compound & case & functional & remark & result \\
\hline
a rearranged form of amorphous Al2O3 with F, after adsorbing 0.9 HF per nm² & 1.11 nm² cell & r²SCAN+rVV10 & a rebuilt layer, which a real surface needn't reach; one patch of a glass that a learned potential made & initial-state mean Bader charge of the surface oxygen atoms that go on to bond 1 added H -1.71 e; mean Bader charge of surface O bonded to 1 added H, after modification -1.52 e; mean O–Al back-bond length before modification, for back bonds that stay intact, surface O bonded to 1 of the added H 1.833 Å; avg. O-Al back bond length, modified surface, intact bonds, surface O with 1 added H 1.829 Å \\
initially bare Cu(100), after adsorbing 3.9 I per nm² & 1.01 nm² cell & r²SCAN+rVV10 & - & initial-state mean Bader charge of the surface copper atoms that go on to bond 1 added I -0.02 e; mean Bader charge of surface Cu bonded to 1 added I, after modification 0.07 e; mean d(Cu–Cu) of intact back bonds, pre-modification, surface Cu receiving 1 added I 2.499 Å; d$_{bb}$(Cu–Cu), mean over intact back bonds, after modification, surface Cu bonded to 1 added I 2.510 Å \\
initially bare α-quartz SiO2(0001), closed by siloxane bridges, after adsorbing 3.5 HBr per nm² & 1.44 nm² cell & r²SCAN+rVV10 & a rebuilt layer, which a real surface needn't reach & initial-state mean Bader charge of the surface oxygen atoms that go on to bond 1 added H -1.67 e; mean Bader charge of surface O bonded to 1 added H, after modification -1.47 e; mean O–Si back-bond length before modification, for back bonds that stay intact, surface O bonded to 1 of the added H 1.609 Å; avg. O-Si back bond length, modified surface, intact bonds, surface O with 1 added H 1.608 Å \\
surface formed by adsorbing HBr on bare AlN(10$\bar{1}$0) at an areal density of 3.2 nm⁻² & 0.93 nm^2 surface supercell & r²SCAN+rVV10 & - & initial-state mean Bader charge of the surface nitrogen atoms that go on to bond 1 added H -2.42 e; mean Bader charge of surface N bonded to 1 added H, after modification -2.08 e; mean N–Al back-bond length before modification, for back bonds that stay intact, surface N bonded to 1 of the added H 1.804 Å; avg. N-Al back bond length, modified surface, intact bonds, surface N with 1 added H 1.888 Å \\
HF-dosed hydroxylated m-HfO$_2$(001), 7.6 bridging OH/nm² before dosing and 1.9 HF/nm² adsorbed & 1.05 nm^2 surface supercell & r²SCAN+rVV10 & - & initial-state mean Bader charge of the surface hafnium atoms that go on to bond 1 added F 2.69 e; mean Bader charge of surface Hf bonded to 1 added F, after modification 2.77 e; mean Hf–O back-bond length before modification, for back bonds that stay intact, surface Hf bonded to 1 of the added F 2.093 Å; avg. Hf-O back bond length, modified surface, intact bonds, surface Hf with 1 added F 2.148 Å \\
initially bare Si0.5Ge0.5(100), with buckled dimers (p(2×2)), after adsorbing 6.5 F per nm² & 1.23 nm^2 surface supercell & r²SCAN+rVV10 & a rebuilt layer, which a real surface needn't reach; one random arrangement of the alloy & initial-state mean Bader charge of the surface silicon atoms that go on to bond 1 added F 0.04 e; mean Bader charge of surface Si bonded to 1 added F, after modification 0.99 e; ⟨d⟩ before modification (intact back bonds to Ge and Si, surface Si receiving 1 added F) 2.380 Å; average length of intact back bonds to Ge and Si after modification, for surface Si bonded to 1 added F 2.401 Å \\
W(110) slab, initially bare, with F surface coverage of 14.2 atoms per square nanometre & 0.85 nm^2 surface supercell & r²SCAN+rVV10 & - & initial-state mean Bader charge of the surface tungsten atoms that go on to bond 2 added F -0.07 e; mean Bader charge of surface W bonded to 2 added F, after modification 0.52 e; mean d(W–W) of intact back bonds, pre-modification, surface W receiving 2 added F 2.717 Å; d$_{bb}$(W–W), mean over intact back bonds, after modification, surface W bonded to 2 added F 2.706 Å \\
surface formed by adsorbing HBr on bare InP(110) at an areal density of 8.2 nm⁻² & 1.47 nm^2 surface supercell & r²SCAN+rVV10 & a rebuilt layer, which a real surface needn't reach & initial-state mean Bader charge of the surface phosphorus atoms that go on to bond 1 added H -0.92 e; mean Bader charge of surface P bonded to 1 added H, after modification -0.14 e; mean P–In back-bond length before modification, for back bonds that stay intact, surface P bonded to 1 of the added H 2.548 Å; avg. P-In back bond length, modified surface, intact bonds, surface P with 1 added H 2.541 Å \\
Cl-covered Si(100) at 1.7 Cl atoms/nm², starting from the clean p(2×2) buckled-dimer surface & 1.18 nm^2 surface supercell & r²SCAN+rVV10 & - & initial-state mean Bader charge of the surface silicon atoms that go on to bond 1 added Cl -0.01 e; mean Bader charge of surface Si bonded to 1 added Cl, after modification 0.70 e; mean d(Si–Si) of intact back bonds, pre-modification, surface Si receiving 1 added Cl 2.352 Å; d$_{bb}$(Si–Si), mean over intact back bonds, after modification, surface Si bonded to 1 added Cl 2.377 Å \\
surface formed by adsorbing HCl on bare GaN(10$\bar{1}$0) at an areal density of 1.0 nm⁻² & 0.99 nm^2 surface supercell & r²SCAN+rVV10 & - & initial-state mean Bader charge of the surface gallium atoms that go on to bond 1 added Cl 1.55 e; mean Bader charge of surface Ga bonded to 1 added Cl, after modification 1.69 e; mean Ga–N back-bond length before modification, for back bonds that stay intact, surface Ga bonded to 1 of the added Cl 1.867 Å; avg. Ga-N back bond length, modified surface, intact bonds, surface Ga with 1 added Cl 1.942 Å \\
initially bare RuAl(110), after adsorbing 23.9 O per nm² & 1.00 nm² cell & r²SCAN+rVV10 & a rebuilt layer, which a real surface needn't reach; r2SCAN+rVV10's magnetism here may be an artefact & initial-state mean Bader charge of the surface ruthenium atoms that go on to bond 1 added O -1.83 e; mean Bader charge of surface Ru bonded to 1 added O, after modification 0.18 e; mean Ru–Al back-bond length before modification, for back bonds that stay intact, surface Ru bonded to 1 of the added O 2.578 Å; avg. Ru-Al back bond length, modified surface, intact bonds, surface Ru with 1 added O 2.886 Å \\
hydroxylated wurtzite ZnO(0001), with 5.6 bridging OH per nm², after adsorbing 0.9 HF per nm² & 1.08 nm² cell & r²SCAN+rVV10 & a rebuilt layer, which a real surface needn't reach; the polar slab has an unscreened field & initial-state mean Bader charge of the surface oxygen atoms that go on to bond 1 added H -1.25 e; mean Bader charge of surface O bonded to 1 added H, after modification -1.27 e; mean O–Zn back-bond length before modification, for back bonds that stay intact, surface O bonded to 1 of the added H 2.089 Å; avg. O-Zn back bond length, modified surface, intact bonds, surface O with 1 added H 2.019 Å \\
HCl-treated TiO$_2$ anatase (101) (bare before treatment, 0.9 HCl/nm² adsorbed) & 1.16 nm^2 surface supercell & r²SCAN+rVV10 & - & initial-state mean Bader charge of the surface oxygen atoms that go on to bond 1 added H -1.04 e; mean Bader charge of surface O bonded to 1 added H, after modification -1.24 e; mean O–Ti back-bond length before modification, for back bonds that stay intact, surface O bonded to 1 of the added H 1.829 Å; avg. O-Ti back bond length, modified surface, intact bonds, surface O with 1 added H 2.012 Å \\
rearranged bare β-Si$_3$N$_4$(0001) after 3-for-1 replacement of nitrogen by fluorine (5.3 N replaced per nm²) & 1.50 nm^2 surface supercell & r²SCAN+rVV10 & a rebuilt layer, which a real surface needn't reach & initial-state mean Bader charge of the surface silicon atoms that go on to bond 1 added F 3.15 e; mean Bader charge of surface Si bonded to 1 added F, after modification 3.26 e; mean Si–N back-bond length before modification, for back bonds that stay intact, surface Si bonded to 1 of the added F 1.747 Å; avg. Si-N back bond length, modified surface, intact bonds, surface Si with 1 added F 1.715 Å \\
initially bare Al(110), after adsorbing 6.7 Br per nm² & 0.90 nm² cell & r²SCAN+rVV10 & - & initial-state mean Bader charge of the surface aluminum atoms that go on to bond 1 added Br -0.07 e; mean Bader charge of surface Al bonded to 1 added Br, after modification 0.45 e; mean d(Al–Al) of intact back bonds, pre-modification, surface Al receiving 1 added Br 2.789 Å; d$_{bb}$(Al–Al), mean over intact back bonds, after modification, surface Al bonded to 1 added Br 2.782 Å \\